Computed values

Compound & Symmetry & Case & Functional & Remark & Result \\
\hline
CdGeSb2Te4I2 & No. 164 & - & DFT (r2SCAN) & - & ΔEf -0.28 eV per atom \\
Zn2HfTiN4 & No. 7 & - & at 0 K, r2SCAN & - & maximum clamped Pockels coefficient r^S 3.42 pm/V; maximum ratio of clamped n³r to the dielectric constant in the field direction 4.33 pm/V; n³r^S in the optimum orientation 63.6 pm/V \\
normal spinel Mg2SnO4 & - & element: O & GIPAW in r2SCAN-L, on the structure from r2SCAN & - & mean δ_iso(¹⁷O) 65 ppm; largest ¹⁷O shielding span Ω 47 ppm \\
half-Heusler LiZnAs & No. 216 & - & DFT (r2SCAN) & - & average volume per atom 17.2 Å³ per atom \\
nacaphite (Na2Ca(PO4)F) & - & - & hybrid DFT (HSE06) & - & calculated min. direct gap 6.71 eV \\
MgZn4InAlO8 & R3m & - & DFT (r2SCAN) & - & shear modulus G 54 GPa; modulus of elasticity 146 GPa \\
Zn3BeSe4 & No. 215 & - & DFT (r2SCAN) & - & ρ_calc 5.09 g/cc; decomposition energy (negative if stable) 17 meV per atom; energy of cohesion 3.15 eV per atom \\
Ga3AlN4 & No. 121 & temperature: 300 & Boltzmann equation in PET-MAD, on a structure that the potential relaxed and DFT didn't & - & Tr(κL)/3 at 300 K (BTE, ML interatomic potential) 119.71 W/m·K; κL along the highest-κL direction (BTE, MLIP, 300 K) 121.73 W/m·K; lattice thermal conductivity along the least conductive direction at 300 K (BTE, machine-learned potential) 115.68 W/m·K; highest-to-lowest directional ratio of lattice thermal conductivity κl at 300 K obtained by solving the BTE with a machine learning potential (MLP) 1.05; mean phonon thermal conductivity κph at 300 K for isotopically pure material (Boltzmann transport, machine-learned force field) 131.18 W/m·K; average phonon broadening relative to mode frequency at 300 K from the BTE with a machine-learning force field 0.32 % \\
Co20Si3B6 & No. 225 & - & DFT (r2SCAN) & - & shear modulus G 109 GPa; modulus of elasticity 284 GPa \\
MgPd2Sn & No. 225 & - & DFT (r2SCAN) & - & minimum plasma energy over polarizations 7.56 eV; plasma frequency anisotropy ωp,mid/ωp,max along the principal axes 1; solar absorptance αs (flat surface) 29 %; luminous transmittance in daylight (10 nm film) 74 %; negative of the ratio of the real to the imaginary part of the permittivity at 633 nm 2.30; reflectance R at λ = 633 nm 74 % \\
ZnGa4P4S & No. 160 & - & r2SCAN+rVV10 & - & bulk modulus B 87 GPa \\
AlNbO4 & No. 109 & - & DFT (r2SCAN) & - & shear modulus G 118 GPa; modulus of elasticity 302 GPa \\
La2Si2As2P3H & No. 4 & - & DFT (r2SCAN) & - & ρ_calc 4.51 g/cc; decomposition energy (negative if stable) 11 meV per atom; energy of cohesion 4.38 eV per atom \\
Pt3Cu2ZnH2 & No. 123 & spin-orbit: if heavy & Eliashberg theory (on r2SCAN's linear response, with PBEsol's spin-orbit correction) & - & Tc (iso. Eliashberg, r2SCAN, incl. any SOC correction) 2.7 K; Tc (anisotropic Eliashberg, r2SCAN, any SOC correction included) 7.3 K; electron-phonon coupling parameter λel-ph 0.54; logarithmic average phonon frequency ω_log 27.8 meV; Sommerfeld coefficient γ (r2SCAN, SOC-corrected where applicable) 6.53 mJ/(mol K²); r2SCAN London penetration depth λL in the clean limit, including any SOC correction 40 nm \\
MnCr2O6 & No. 136 & - & DFT (r2SCAN) & - & average volume per atom 9.3 Å³ per atom \\
CaMn4O5 & No. 2 & - & r2SCAN+U & - & degree of cancellation of the positive thermal expansivity contribution by negative-γ phonon modes at T = 300 K (Hubbard-corrected r2SCAN) 0.00 %; average linear thermal expansivity at T = 300 K from a full QHA calculation with r2SCAN+U 14.3 ×10⁻⁶ K⁻¹ \\
Zn2Sn3Te5 & No. 160 & - & HSE06+D3 & - & calculated band gap Eg 0.55 eV \\
CsAlS2 & C2/c & - & DFT (r2SCAN) & - & bulk modulus B 31 GPa \\
LiMg2Al3Te7 & No. 5 & - & DFT (r2SCAN) & - & ρ_calc 4.11 g/cc; energy of cohesion 3.23 eV per atom \\
ScCoSn & No. 189 & double counting: fixed, bands: r2scan, kelvin: 600 & r2SCAN+DMFT at 600 K with a fixed double counting, paramagnetic, with an assumed rate for phonons & with mostly assumed scattering & DMFT-calculated specific electrical resistance at 600 K 85 micro-ohm cm; thermoelectric power calculated within DMFT at 600 K -26 μV/K \\
Hf5BN4(310) surface & No. 87 & - & DFT (r2SCAN) & - & vacuum work function 2.64 eV \\
Ag2SiTe3 & No. 36 & temperature: 600, bands: hse06, carriers: holes, doping: 19 & r2SCAN's bands fitted to HSE06's (with spin-orbit coupling) & - & HSE06 band gap of the underlying bands, including spin–orbit coupling 1.12 eV \\
CuAlGeSiAs4 & No. 82 & - & HSE06 with independent particles & - & HSE06 high-frequency dielectric constant in the independent-particle approximation 11.00; α_HSE06(193 nm) 170.51 per μm \\
Mg2ZrSnO6 & No. 146 & - & DFT (r2SCAN) & - & calculated min. direct gap 4.27 eV \\
GaSCl & Pmn21 & (010) surface & r2SCAN+rVV10 & - & surface energy γ 0.12 J/m^2 \\
ScV2MoC3H(20-1) surface & No. 12 & - & DFT (r2SCAN) & - & vacuum work function 1.99 eV \\
chalcopyrite CaGeN2 & - & - & DFT (r2SCAN) & - & net spin moment 0.00 Bohr magnetons per atom \\
Rb8In27Sb19 & No. 146 & - & r2SCAN+rVV10 & - & net spin moment 0.00 Bohr magnetons per atom \\
HfTaC2 & No. 166 & - & DFT-PBEsol & - & room-temperature resistivity 14.3 micro-ohm cm \\
MgCo2O4 & No. 62 & - & r2SCAN, quasi-harmonic to first order & - & mean linear thermal expansion coefficient at 300 K from r2SCAN 7.1 ×10⁻⁶ K⁻¹; average linear thermal expansion coefficient from 300 to 1000 K calculated with r2SCAN 9.0 ×10⁻⁶ K⁻¹; r2SCAN Grüneisen parameter γ at 300 K 1.42; constant-volume thermal pressure coefficient at 300 K from the r2SCAN functional 4.82 MPa/K \\
Pt5AgP(113) surface & No. 123 & - & r2SCAN+rVV10 & - & surface energy γ 1.79 J/m^2 \\
CuGaSi2P4 & No. 121 & - & HSE06+D3 & without LO-TO splitting & highest phonon wavenumber at q = 0 (without LO–TO splitting) 538 cm⁻¹ \\